{"formula": "IrAsSe", "sg": "Pmn21", "xc": "PBE with spin-orbit coupling", "PBE spin splitting at the valence band maximum [meV]": 7, "spin-splitting energy at the bottom of the conduction band at the PBE level [meV]": 158, "single-axis share of the CBM spin texture (DFT-PBE) [%]": 100, "valley splitting at the valence band maximum calculated with PBE [meV]": 0.000}